Calculated properties

At the DFT-PBEsol level, AgInCl4 (I-4, #82) shows a formation enthalpy of -0.88 eV per atom.

At the HSE06+D3(BJ) level, ordered Ta0.5Nb1.5Se (P4mm, #99) shows a formation enthalpy of -0.67 eV per atom.

According to revTPSS, Ti5Fe (P4/mmm, #123) (remark: doubtful: it includes the strain energy of another functional's geometry) has a formation enthalpy of -0.10 eV per atom.

According to r2SCAN-L, PtSiP2 (P-4m2, #115) has a formation enthalpy of -0.31 eV per atom.

According to vdW-DF-C09, In2BiSbO8 (Immm, #71) has a formation enthalpy of -1.44 eV per atom.

According to SCAN, CaCu5Si (P4/mmm) (remark: doubtful: it includes the strain energy of another functional's geometry) has a formation enthalpy of 0.13 eV per atom.

According to DFT-r2SCAN, Au2AgGa2 (P-3m1) has a formation enthalpy of -0.15 eV per atom.

According to DFT-r2SCAN, W2GaC (R3m, #160) has a formation enthalpy of 0.08 eV per atom.